Calculated properties

- cleavage of the Si–Si bond in the Si cluster model SiH2(SiH3)-SiH3 by aqueous F⁻, with 4 extra explicit water molecules and 1 M etchant, via an associative route: DLPNO-CCSD(T)/CBS//B3LYP-D4 plus ωB97M-V/SMD solvation (remark: this method missed its lab check) Gibbs free energy of association of the separated reactants into the reactant complex at 25 °C 33.3 kJ mol⁻¹, ΔG‡(TS1) vs. separated reactants (Si–F formation, 25 °C) 74.1 kJ mol⁻¹, relative free energy ΔG of the adduct IM1 at 25 °C (separated reactants taken as zero) 60.9 kJ mol⁻¹, Gibbs energy of the second transition state relative to the separated reactants (Si-O forms and Si-Si breaks, 25 °C) 109.3 kJ/mol, Gibbs free energy of the second intermediate (bond cleaved, new group on the central atom) relative to the separated reactants at 25 °C 100.4 kJ mol⁻¹, G_rel of the 3rd TS (2 H transfers, T = 25 °C, separated reactants as reference) 120.3 kJ mol⁻¹
- amorphous In-Zn-O with In:Zn = 1:3, O atom (bonded to 1 In and 3 Zn; 3.75 Å from the defect) at interstitial H (charge -1; as a hydroxyl; nearest metals Zn at 2.2 Å, Zn at 2.4 Å, Zn at 2.5 Å, Zn at 2.5 Å and Zn at 2.6 Å): HSE06 on r²SCAN geometries (remark: such values missed their lab check; a learned potential made the glass; it may ionize in a larger cell; metals trap two of the electrons, and in HSE06 such forms are almost never as stable as charge +1) ¹⁷O quadrupole coupling C_Q (eQV_zz/h) 2.79 MHz
- CH4 adsorbate on As–S-paired GaAs(100)-(2×2), adsorbed as the whole molecule, 0.78 per square nanometre: r²SCAN+rVV10 substrate deformation energy E_def,sub 0.00 eV, adsorbate distortion energy 0.00 eV, adsorbate-slab interaction energy, excluding deformation energies -0.20 eV, nonlocal dispersion component of E_ads -0.13 eV, adsorption ΔZPE 0.02 eV, highest-frequency harmonic mode of the adsorbate 3148 cm^-1
- bare θ-TaN(0001), ending in Ta, C atom (in C2H5O; bonded to 3 H and C) of reacted EtOH (split into C2H5O (on Ta) and H (on Ta)), surface coverage 1.12 nm⁻²: r²SCAN on r²SCAN+rVV10 geometries (remark: the surface is metastable, as it has a lower form; other products may be lower) atoms-in-molecules (AIM) charge on C in the ground state -0.03 e, final-state Bader charge of C, including the core-hole charge -1.17 e, number of electrons gained by the adsorbate on core-hole formation from Bader analysis, which overestimates the charge transfer 0.33
- shorted metal-ferroelectric-metal structure of Pca2_1 Hf0.5Zr0.5O2(001) with Ti(0001) as top and bottom electrodes, 8 cation planes thick, ordered alloy, hcp Ti strained to fit the film, abrupt single-domain model, polarization counted from cubic fluorite, at the interface that the polarization points away from: r²SCAN+rVV10 (remark: not checked against measurements; the film became distorted at an interface) surface density of contacts between the film's O and the electrode's Ti 22.7 per nm², d_min(O_film–Ti_electrode) 2.07 Å, average length of interfacial contacts between O atoms of the film and Ti atoms of the electrode 2.14 Å, surface density of contacts between the film's Hf and the electrode's Ti 13.9 per nm², d_min(Hf_film–Ti_electrode) 2.94 Å, average length of interfacial contacts between Hf atoms of the film and Ti atoms of the electrode 3.46 Å
- amorphous Ga-Zn oxide (Ga:Zn = 2:1), O atom (bonded to 3 Ga at 1.87 to 1.96 Å), defect-free, quenched sample 4: HSE06 on r²SCAN geometries (remark: such values missed their lab check; a learned potential made the glass) ¹⁷O quadrupole coupling C_Q (eQV_zz/h) 5.39 MHz
- GeSe2 with an amorphous structure, one CO molecule, bottleneck geometry for a single cell: centre to nearest atom of the empty glass 2.36 Å, shortest guest–glass separation O···Se 3.06 Å: r²SCAN+rVV10 (remark: not checked against measurements; a learned potential made the glass; one of the path's saddles is unconfirmed, so the barrier may be too low) bottleneck energy of the easiest permeation path through the glass, relative to the permeant in vacuum 0.51 eV, diffusion activation energy E_D (maximum along the most favourable pathway through the glass, measured from the most stable site) 0.82 eV, ΔZPE (permeation barrier) 0.03 eV
- CaMgSi2O6 with an amorphous structure, one H2 molecule, at one cell's bottleneck, in a ring of 2 Mg, 3 Si and 5 O atoms, centred 2.01 Å from the nearest atom of the undisturbed glass, closest contact H to O 2.16 Å: r²SCAN on r²SCAN+rVV10 geometries (remark: not checked against measurements; a learned potential made the glass; one of the path's saddles is unconfirmed, so the barrier may be too low) bottleneck energy of the easiest permeation path through the glass, relative to the permeant in vacuum 0.89 eV, diffusion activation energy E_D (maximum along the most favourable pathway through the glass, measured from the most stable site) 0.85 eV
- amorphous 1:4:1 indium-gallium-zinc oxide, O atom (neighbours Ga at 1.83 Å (which has 4 O), Zn at 1.98 Å (5 O), In at 2.12 Å (5 O); 3.23 Å from the defect) at an O vacancy holding one H (charge 0; as H on metal; the missing O was bonded to 1 In, 1 Ga and 1 Zn; nearest metals In at 1.9 Å, Ga at 1.9 Å, Zn at 2.3 Å, Ga at 3.5 Å and Ga at 3.7 Å): r2SCAN (remark: a learned potential made the glass; it may ionize in a larger cell; this form is never the stable one in HSE06) site-projected s spin magnetisation (PAW sphere) 0.007 electrons, n_p↑ − n_p↓ within the atomic PAW sphere 0.031 electrons
- reaction of [Rh(H2O)6]³⁺ with C3H3N2⁻ in water to give [Rh(C3H4N2)(OH)(H2O)4]²⁺ and H2O, ligand, in any protonation state: imidazole: ωB97M-V/C-PCM//B3LYP-D4 with no outer waters (remark: the same calculation in ωB97M-V/SMD missed its lab check) log stability constant (log₁₀ K) at 25 °C 45.6
- 2H-tungsten(IV) selenide, phosphorus-on-selenium substitution, C_3v-symmetric center with charge -1, 2H host at measured lattice parameters: PBEsol ⟨d(P–W)⟩ over 3 W neighbors of the defect P 2.442 Å
- SiGe (F-43m) with V replacing 3.12% of the Si atoms (7.3×10²⁰ cm⁻³), neutral dopants arranged periodically in an ordered alloy, fixed undoped r2SCAN cell, without spin-orbit interaction: HSE06 on r²SCAN geometries (remark: not checked against measurements) ⟨E⟩ of the spin-majority V d level in the valence band w.r.t. the valence band top -1.05 eV, bottom of the majority-spin V d level in the valence band (above the valence band edge) -1.05 eV, top of the V d level in the VB, majority spin, relative to the VBM -1.05 eV, occupation of the majority-spin V d level in the valence band 100 %, share on V of the majority-spin V d level in the valence band 30 %
- O3 adsorption on GaN(0001) with F coverage of three quarters relative to the top Ga atoms, adsorbed as the whole molecule, 0.95 per square nanometre: r²SCAN+rVV10 (remark: not checked against measurements; the gap nearly closes, so it's sensitive to the cell and method; the slab has an unscreened polarization field; a bond of the surface opens) adsorption energy E_ads (negative = exothermic) -1.27 eV
- clean W(110), W atom (bonded to 6 C, and to W of the surface) of intact adsorbed W(CO)6, surface coverage 0.88 nm⁻²: r²SCAN ΔSCF on r²SCAN+rVV10 geometries (remark: its lab check passed, but had no case like this; partly dissociated, with a bond stretched by over 18%; at best metastable, as a reacted form is lower; less sure for a transition metal in a compound) W 4f7/2 core-level binding energy relative to E_F (calibrated against one experimental peak) 31.45 eV, tungsten 4f7/2 core-electron binding energy shift (ΔCEBE) from the same level in the substrate 0.06 eV, initial-state part of BE(W 4f7/2) − BE(substrate W 4f7/2) -0.17 eV, ΔBE_final(W 4f7/2) vs. substrate peak 0.23 eV
- Si4O5N2 on Si(001), N dangling bond (backed by two Si) with S in place of the N (charge 0; 4.0 Å into the amorphous Si4O5N2 from the interface; nearest its centre are S at 0.0 Å, Si at 2.1 Å and Si at 2.1 Å) in a stack: PBEsol on HSE06 geometries (remark: atoms' shifts narrowly missed their lab check; one small model of the interface) initial-state shift in the 1s binding energy of one nitrogen atom caused by the defect centered 3.2 Å away 0.10 eV, initial-state shift in the 1s binding energy of one nitrogen atom caused by the defect centered 3.3 Å away 0.18 eV, initial-state shift in the 1s binding energy of one oxygen atom caused by the defect centered 3.3 Å away 0.01 eV, initial-state shift in the 1s binding energy of one oxygen atom caused by the defect centered 3.6 Å away 0.08 eV, initial-state shift in the 2p binding energy of one silicon atom caused by the defect centered 3.6 Å away 0.08 eV, change in Si 2p binding energy on introducing the defect (initial-state model, single atom, lower in value of 2 kinds of site 3.8 Å from the defect centre) -0.10 eV
- polar orthorhombic (Pca21) ZrO2 with La on 3.12% of the cation sites, Sc on 3.12% of the cation sites and compensating vacancies on 1.56% of the O sites, stress-free, one quasi-random Zr30LaScO63 cell: r²SCAN+rVV10 mean static relative permittivity at constant strain 25.5, ε_aa(0) at fixed strain, a being the long axis 22.0, ε_b at fixed strain (static) 26.3, static dielectric constant along the polar c axis at fixed strain 28.2
- gas-phase Ir(EtCp)(CO)_2 + NH2 ⟶ Ir(cyclo[C(CHCH3)CHCHCHCH])(CO)2 + NH3: ωB97X-D3(BJ) entropy change of the reaction at 298 K and 1 bar 13.6 J/(mol K), vibrational zero-point term in Δ_rH 2.3 kJ mol⁻¹
- zirconium(IV) carbide [Fm-3m], interstitial rhenium: r2SCAN (remark: not checked against measurements) solution energy of Re relative to bulk Re 8.63 eV
- hydrogen interstitial defect in a-Sn-Zn-O, Sn/Zn = 1/1, independent structural model 2 with 155 atoms: HSE06 (relaxed in HSE06) + transition-state theory with r²SCAN prefactors (remark: a learned potential made the glass; the activation energy is too high, to judge by measurements on In-Ga-Zn oxides) effective activation energy of defect diffusion, charge state +1, 100 to 400 °C 1.11 eV, log10 of the diffusion prefactor in cm²/s (charge +1, 100 to 400 °C) -2.1
- amorphous In-Ga-Zn oxide (In:Ga:Zn = 2:3:1), O atom (bonded to 1 In and 2 Ga at 1.81 to 2.09 Å), defect-free, quenched sample 6: r2SCAN (remark: such values missed their lab check; a learned potential made the glass) ¹⁷O quadrupole coupling C_Q (eQV_zz/h) 4.45 MHz, quadrupolar asymmetry parameter η_Q 0.68
- gaseous MoCl5(py)⁻, triplet, anion of: pentachloro(pyridine)molybdenum: ωB97X-D3(BJ) θ_max(Cl–Mo–N) 180 °
- hafnium zirconate [Pc], pair made of a fluorine-on-oxygen substitution and a tungsten-on-hafnium substitution, polar orthorhombic phase, Hf and Zr in alternate (001) planes, charge -1, spin 1, on the O site with 2 Hf and 1 Zr at a mean 2.11 Å, about C1 symmetry, nucleus: O with 2 Zr at 1.99 to 2.10 Å and 1 W at 2.06 Å, 2.06 Å from the atom with the most spin: r²SCAN on HSE06 geometries (remark: the sign means little, as η is near 1) oxygen-17 quadrupole coupling constant (QCC) -1.71 MHz
- monoclinic ZrO2 [P21/c], C on O's site next to Si on Zr's site, charge -1, spin 1/2, on the O site with 4 Zr at a mean 2.21 Å, about C1 symmetry, nucleus: Zr with 6 O at 2.07 to 2.31 Å and 1 C at 2.57 Å, 2.57 Å from the atom with the most spin: HSE06 (remark: this charge is never the stable one; the isotropic part is numerically unsure by about 3 MHz; the isotropic part lacks core polarization) a_iso(⁹¹Zr) -12.3 MHz
- CH3 adsorbed on Ru(10-15) precovered with 1.2 dmpd per nm², 1.69 nm² cell, dmpd: 2,4-dimethylpentadienyl: optB88-vdW//rev-vdW-DF2 (remark: the same calculation in rev-vdW-DF2 missed its lab check on clean surfaces) E_ads (negative if bound) -2.50 eV